Compound; Symmetry; Case; Method; Total magnetic moment change ΔM [μB]
Sr3Ni2O6; R-3c, No. 167; neutral vacancy on the Sr sublattice, Sr-rich; r2SCAN+U; -2
SrGa2O4; P21/c, No. 14; neutral vacancy on the Sr sublattice, lattice site 4e, (x, y, z) = (0.2, 0.15, 0.2), at the Sr-rich chemical potential; DFT-r2SCAN; 0.0
SnGeO4; Cmmm; neutral Ge vacancy, Ge-rich; DFT-r2SCAN; 0.0
FeSbO2F2; C2/c, No. 15; neutral vacancy on the Fe sublattice, Fe-rich; r2SCAN+U; 4